Q: What does rev-vdW-DF2 give for TaNCl2 adsorbed on N-terminated ε-TaN(10-11) (remark: some starts fell apart, so it may be short-lived)?
A: The shortest bond from adsorbate Ta to surface N is 2.26 Å, the shortest bond from adsorbate Ta to surface Ta is 2.75 Å, the shortest bond from adsorbate Cl to surface Ta is 2.53 Å, the shortest bond from adsorbate N to surface Ta is 2.05 Å, the longest Ta-Cl bond length within the adsorbate is 2.46 Å and the Ta-N bond length within the adsorbate is 1.89 Å.